{"compound": "Ti2W2AlC3", "space_group": "P3m1", "system": "+0.5% biaxial strain in the (0001) plane", "method": "PET-OMat-S (machine-learned potential)", "ΔE vs. the undeformed cell [meV/atom]": 0.810, "average in-plane normal stress (+ tensile, − compressive) [GPa]": 2.128}
{"compound": "Hf3TaTi2N6", "space_group": "C2/m", "system": "-4.5% biaxial strain in the (001) plane", "method": "PET-OMAD-S (machine-learned potential)", "ΔE vs. the undeformed cell [meV/atom]": 79.62, "average in-plane normal stress (+ tensile, − compressive) [GPa]": -28.30}
{"compound": "RbFeF4", "space_group": "P4/mmm", "system": "under biaxial strain of +3% in the (001) plane", "method": "PET-OMat-S (machine-learned potential)", "ΔE vs. the undeformed cell [meV/atom]": 12.00, "average in-plane normal stress (+ tensile, − compressive) [GPa]": 3.523}
{"compound": "ordered W0.75Mo0.25", "space_group": "P2/m", "system": "uniaxial strain ε = +0.75% along [100]", "method": "DFT (LDA)", "remark": "doubtful", "ΔE vs. the undeformed cell [meV/atom]": 0.857}